Simulation summary

Calculations on the band of the Si-O stretch of OH bonded to Si (the lower in wavenumber of 2 such; 2 modes per cell) at the reacting site after the step O-H* + Si(nPr)(OMe)3 → O-Si(OMe)3* + C3H8 on amorphous SiO2 with 4.1 OH per nm² (1.5 nm² cell) with r2SCAN+rVV10 (remark: not checked against measurements; one small patch, and a learned potential made the glass; the product may have lower forms) yield an infrared intensity (per cell, field normal to the surface) of 66 km/mol.
With PBEsol, we obtain for the band of the wag of NH2 bonded to Si (mixed with the Si-N stretch of NH2 bonded to Hf and Si; one mode per cell) at the reacting site after the step N-H* + N-Hf(NH2)3* → (N)2Hf(NH2)2* + NH3 (earlier: HfCl4 binds at N-H and loses Cl as HCl, then NH3 replaces the grafted group's Cl with NH2, releasing HCl (three times)) on β-phase Si3N4 (0001) surface with areal densities of 6.0 NH2/nm² and 6.0 NH/nm² (cell area 1.5 nm²) (remark: not checked against measurements; the product may have lower forms; rough, from few k-points) an infrared intensity (per cell, summed over both in-plane directions) of 120 km/mol.